Calculated properties

Crystal, Space group, System, Functional, Remark, Result, lab value
reidite (ZrSiO4), I41/a, "La substituting for Zr, 1 in 4", DFT (r2SCAN), -, calculated widest gap near the Fermi level 4.335 eV; calculated gap between filled and empty levels 0.000 eV, undoped ZrSiO4 (amorphous): band gap = 6.0 eV
Ga5P3As2(100) surface, C2, film thickness 8.7 Å, DFT-PBEsol, -, ionization potential 4.92 eV, -
TaSn2PtSe8, Pm, "nanosheet, 2-layer", r2SCAN+D3(BJ), -, mean distance to the nearest neighbour 2.585 Å; height between the outermost atoms 9.463 Å; mean spacing of the layers 6.107 Å, -
Te2As2S, P-1, "nanosheet, 2-layer", mBEEF, -, electron affinity 5.17 eV, -
silicon dioxide, P2_12_12_1, "Zn substitutional on Si (site 2 of 2), 1 of 8 replaced", PBEsol+U, -, net spin moment of the cell 2 μB; largest spin moment on one atom 0.349 μB, -
Pt2CuAl, P4/mmm, "In substitutional on Cu, 1 of 8 replaced", rev-vdW-DF2, doubtful: it includes the strain energy of another functional's geometry, substitution energy 0.52 eV, -
MgLaZnIn, F-43m, "Hg substitutional on Zn, 1 of 8 replaced", DFT (r2SCAN), "doubtful: the k-mesh, or the interpolation on it, may be too coarse", mean distance from the doped site to its 8 nearest neighbours 3.216 Å; change in volume per atom 1.009 %, -
TaRh, P4/nmm, -, r2SCAN-L, -, density of states within about 0.2 eV of the Fermi level 0.916 states/eV per atom, -
SiN2, Pa-3, "Cl substituting for N, 1 in 16", DFT (LDA), doubtful: it includes the strain energy of another functional's geometry, substitution energy 7.35 eV, -
InGa3Se3S, R3m, "neutral Ga-on-Se antisite (site 1 of 3), 32-atom cell, from the pure elements", mBEEF, doubtful: it includes the strain energy of another functional's geometry, defect formation energy 3.07 eV, -
Mg6S5Se(010) surface, C2/m, film thickness 16.6 Å, HSE12s, doubtful: it includes the strain energy of another functional's geometry, surface energy 1.03 J/m², -
SnPt3SSe7, P3m1, -, DFT (r2SCAN), -, density of states within about 0.4 eV of the Fermi level 0.121 states/eV per atom, -
Y6As5Bi, C2/m, -, DFT (r2SCAN), -, density of states within about 0.4 eV of the Fermi level 0.104 states/eV per atom, -
CaLaPt4In2(11-20) surface, P-6m2, film thickness 6.9 Å, hybrid DFT (HSE06), -, calculated band gap 0.00 eV, -
HfTi2Al2(100) surface, P4/mbm, film thickness 14.7 Å, optB88-vdW, -, density of states within about 0.2 eV of the Fermi level 1.152 states/eV per atom, -
KFeMo2O8, P-3m1, "neutral missing O atom (1-fold site), 36-atom simulation cell", DFT (r2SCAN), -, calculated gap between filled and empty levels 0.000 eV, -